DFT results

Within SCAN+rVV10, a (100) slab of K2PdS2 in Immm (9.0 Å thick layer) is found to have a theoretical electronic band gap of 0.00 eV.